Computed values

| Compound | Space group | System | Theory | Remark | Result |
|---|---|---|---|---|---|
| (0 1 0)-oriented Al2 Ga1 P1 Sb2 surface | Cm, monoclinic | 8.4 Å slab | HSEsol | - | electron affinity (EA) 4.01 eV |
| Cr1 Fr1 Se2 | R3m, rhombohedral | As_Se (site 1 of 2), 1/14 substitution | r2SCAN | - | a 3.928 Å; lattice constant c 24.52 Å; ⟨dNN⟩ (dopant site, 3-fold coordination) 2.530 Å; atomic volume change ΔΩ/Ω0 0.182 % |
| Cu4 In2 Mg1 Ti1 | P4/mmm, tetragonal | neutral V_In (site 1 of 2), 32-atom supercell, referenced to the pure elements | PBEsol | - | ΔEf 1.72 eV |
| (1 1 0)-oriented Ag1 Cu3 surface | P4/mmm, tetragonal | 5.7 Å slab | r2SCAN | doubtful | near-Fermi-level density of states (DOS, window half-width ≈ 0.2 eV) 0.383 states/eV per atom |
| (1 0 0)-oriented Ag3 Ti2 surface | P4/nmm, tetragonal | 10.0 Å slab | HSE06 | - | total magnetic moment per atom 0.42 μ_B/atom |
| As3 Ga2 In4 P3 | Pm, monoclinic | neutral In_Ga (next to 1 As and 3 P), 24-atom supercell, referenced to the pure elements | PBEsol | - | ΔEf 0.17 eV |
| Co1 Mn2 O6 | - | neutral Co_Mn in a sheet, supercell of 27 atoms | r²SCAN+rVV10 | not the ground state | net μ_spin per cell 19 Bohr magnetons; largest single-site spin moment (m_max) 2.683 Bohr magnetons |
| Al5 As6 In2 Sb1 | Cm, monoclinic | neutral Al_As (site 1 of 6), supercell of 42 atoms | HSE06 | doubtful: the moment doesn't fit the electron count, so bands are partly filled on this k-mesh | theoretical largest energy gap near the Fermi level 0.244 eV; theoretical energy of the lowest unoccupied state relative to the highest occupied state 0.000 eV; net μ_spin per cell 1 Bohr magnetons; largest single-site spin moment (m_max) 0.244 Bohr magnetons |